Calculated properties

1. wurtzite MgTe (P63mc), +1.5% biaxial strain in the (10-10) plane: DFT-PBE CBM effective mass 0.17 mₑ